Computed values

Task: estimate the HSE06 + Boltzmann transport with a constant mean free path result for Cu2Sc (I4/mmm) (at the r2SCAN equilibrium geometry) (remark: not checked against measurements).
Answer: three-axis-averaged transverse orbital Δρ/ρ(0) at Bℓ = 100 T nm (ℓ the mean free path) 0.45 %, three-axis-averaged transverse orbital Δρ/ρ(0) at Bℓ = 1000 T nm (ℓ the mean free path) 18 %, longitudinal orbital MR ratio [ρ(B) − ρ(0)]/ρ(0) at Bℓ = 100 T nm, three-axis mean 0.20 % and longitudinal orbital MR ratio [ρ(B) − ρ(0)]/ρ(0) at Bℓ = 1000 T nm, three-axis mean 9.9 %

Q: What does HSE06 + Boltzmann transport with a constant mean free path give for PtPb (P63/mmc) (r2SCAN structure) (remark: not checked against measurements)?
A: The three-axis-averaged transverse orbital Δρ/ρ(0) at Bℓ = 100 T nm (ℓ the mean free path) is 0.64 %, the three-axis-averaged transverse orbital Δρ/ρ(0) at Bℓ = 1000 T nm (ℓ the mean free path) is 22 %, the longitudinal orbital MR ratio [ρ(B) − ρ(0)]/ρ(0) at Bℓ = 100 T nm, three-axis mean is 0.45 % and the longitudinal orbital MR ratio [ρ(B) − ρ(0)]/ρ(0) at Bℓ = 1000 T nm, three-axis mean is 14 %.

Task: estimate the r2SCAN + spin-orbit coupling + Boltzmann transport with a constant mean free path result for Hg2Pt (P4/mmm) (at the r2SCAN equilibrium geometry) (remark: not checked against measurements; the lattice has imaginary phonons at 295 K in one or more functionals).
Answer: three-axis-averaged transverse orbital Δρ/ρ(0) at Bℓ = 100 T nm (ℓ the mean free path) 0.36 %, three-axis-averaged transverse orbital Δρ/ρ(0) at Bℓ = 1000 T nm (ℓ the mean free path) 15 %, longitudinal orbital MR ratio [ρ(B) − ρ(0)]/ρ(0) at Bℓ = 100 T nm, three-axis mean 0.17 % and longitudinal orbital MR ratio [ρ(B) − ρ(0)]/ρ(0) at Bℓ = 1000 T nm, three-axis mean 7.3 %

Q: What does HSE06 + Boltzmann transport with a constant mean free path give for dihafnium sulfide (P6_3/mmc) (at the r2SCAN equilibrium geometry) (remark: not checked against measurements)?
A: The three-axis-averaged transverse orbital Δρ/ρ(0) at Bℓ = 100 T nm (ℓ the mean free path) is 0.39 %, the three-axis-averaged transverse orbital Δρ/ρ(0) at Bℓ = 1000 T nm (ℓ the mean free path) is 19 %, the longitudinal orbital MR ratio [ρ(B) − ρ(0)]/ρ(0) at Bℓ = 100 T nm, three-axis mean is 0.060 % and the longitudinal orbital MR ratio [ρ(B) − ρ(0)]/ρ(0) at Bℓ = 1000 T nm, three-axis mean is 3.2 %.